Simulation summary

crystal & space group & theory & remark & enthalpy of mixing ΔH$_{mix}$ from the P-6m2 end members La$_2$GaAl$_2$Ge and La$_2$GaAl$_2$Sn [meV per atom] \\
\hline
Al$_4$Ga$_2$GeLa$_4$Sn & #44 & DFT (PBEsol) & doubtful: the cell and its end members may not have kept one structure & -1.071 \\